Computed values

r2SCAN+rVV10 gives the reaction Si-F + H2S → Si-SH + HF of one molecule with one Si-F bond in FSG (SiOF) with 7 at.% F (modeled as Si36F8O68) (one 1.58 Å bond sampled as typical, leaving F initially bonded to 1 Si, attacked Si lying 1.58 Å from its F neighbour and 1.60, 1.62 and 1.62 Å from its three O neighbours) (remark: the glass is a bond-switching model) a ZPVE contribution to the reactant-complex energy (w.r.t. the infinitely separated molecule and glass) of 0.05 eV, a zero-point energy correction to the transition-state energy relative to the free gas and the empty glass of 0.00 eV and a zero-point contribution to the reaction energy (referenced to the isolated molecule and the empty glass, by-product in the gas phase) of 0.04 eV.
r2SCAN+rVV10 predicts that the reaction Ge-S + HCl → Ge-Cl + H-S of one molecule with one Ge-S bond in GeS2 (amorphous) (single 2.34 Å bond picked for low TS energy, attacked Ge 2-fold coordinated by S, leaving S 2-fold coordinated by Ge, bond angle at that S 83°) (remark: a learned potential made the glass) has a ZPVE contribution to the reactant-complex energy (w.r.t. the infinitely separated molecule and glass) of 0.04 eV, a zero-point energy correction to the transition-state energy relative to the free gas and the empty glass of -0.03 eV and a ΔZPE of reaction (vs. free molecule + bare glass) of 0.06 eV.
r2SCAN+rVV10 predicts that the reaction Mg-O + H2 → Mg-H + H-O of one molecule with one Mg-O bond in MgSiO3 (amorphous) (one 2.02 Å Mg–O bond selected for low product energy, attacked Mg with 5 O neighbours, leaving O with 1 Si and 2 Mg neighbours at 91° and 137° to the bond) (remark: a learned potential made the glass; other bonds change too; counted from a lower form of the glass) has a ZPVE contribution to the reactant-complex energy (w.r.t. the infinitely separated molecule and glass) of 0.12 eV, a zero-point energy correction to the transition-state energy relative to the free gas and the empty glass of 0.14 eV and a ΔZPE of reaction (vs. free molecule + bare glass) of 0.23 eV.
r2SCAN+rVV10 predicts that the reaction Si-H + HBr → Si-Br + H2 of one molecule with one Si-H bond in hydrogenated amorphous silicon carbonitride (a-SiCN:H, 21 at.% H, Si46N32C26H28 cell) (r(Si–H) = 1.49 Å, one bond chosen for a low product energy, attacked SiH_1N_2C_1, leaving HSi_1) (remark: the glass is a bond-switching model; this glass's gap and easiest reactions may be those of defects) has a ZPVE contribution to the reactant-complex energy (w.r.t. the infinitely separated molecule and glass) of 0.05 eV, a zero-point energy correction to the transition-state energy relative to the free gas and the empty glass of 0.02 eV and a zero-point contribution to the reaction energy (referenced to the isolated molecule and the empty glass, by-product in the gas phase) of -0.09 eV.